{"formula": "CuSiPSe", "sg": "R3m", "xc": "r²SCAN+rVV10", "volume [Å3/atom]": 19.0}
{"formula": "SrMg6In6", "sg": "Immm", "xc": "r2SCAN", "average vacancy-set energy [eV]": 0.69}
{"formula": "Nb5Se4 (110) surface", "sg": "I4/m, No. 87", "xc": "RPBE", "DFT-RPBE adsorption energy E_ads of H [eV]": 0.19, "*OH adsorption energy ΔE from RPBE [eV]": -0.52, "energy of adsorption of H minus that of OH using the Hammer–Hansen–Nørskov revised PBE (RPBE) functional [eV]": 0.71}
{"formula": "NbGe32Si31", "sg": "P-43m, No. 215", "xc": "r2SCAN", "remark": "the magnetic order is undecided", "largest local moment [μB]": 0.59, "saturation magnetic polarisation J_s [T]": 0.01, "lowest energy among non-FM spin configurations, referenced to FM [meV per magnetic atom]": 0.0}